{"compound": "tetragonal AgCuSn", "space_group": "I4/mmm", "system": "uniaxial strain ε = +1% along [110]", "method": "r2SCAN", "volume [A^3/atom]": 18.5}
{"compound": "ZrCu5", "space_group": "F-43m", "method": "PBE", "volume [A^3/atom]": 13.8}
{"compound": "Sr3Ti2RuO9", "space_group": "P4/mmm", "method": "MACE-MPA-0 (machine-learned potential)", "volume [A^3/atom]": 12.4}
{"compound": "tetragonal Li4Ni3O3F4", "space_group": "I4/mmm", "method": "PBE+U", "volume [A^3/atom]": 8.9}